DFT results

Within transition-state theory on optB88-vdW//r2SCAN+rVV10 (no better than guessing on published processes), the initial uptake of HfCl4 after the inhibitor isopropanol (100 Pa; a full layer wherever it stays) on bare W(110) vs. amorphous Si₃N₄, NH₂ and NH densities 4.3 and 4.3 nm⁻² (precursor at 10 Pa) (remark: r2SCAN+rVV10 missed its lab check on sticking probabilities; first steps on ideal surfaces, not a film's selectivity; one patch of a glass that a learned potential made; the slab has a lower form; this approach missed its lab check on selectivity; uptake on Si3N4 is rough; uptake on W(110) is rough) is found to have an orders of magnitude by which uptake on W(110) is faster than on Si₃N₄ at 150 °C of -12.2.